Computed values

Task: estimate the r²SCAN with half a core hole result for an O atom (neighbours Ga at 1.79 Å (which has 4 O), Ga at 1.85 Å (4 O), In at 2.08 Å (6 O)) in underdense amorphous InGaZnO4 of density 4.75 g/cm³ (undefected host, quenched structure no. 7, broadening width 1 eV, energies corrected to reproduce the experimental peak in ZnO) (remark: not checked against measurements; a learned potential made the glass).
Answer: O K-edge XANES peak height (absolute cross section, peak 1 of 2) 1.11 Mb and oxygen K-edge photoabsorption cross section at peak 2 of 2 0.64 Mb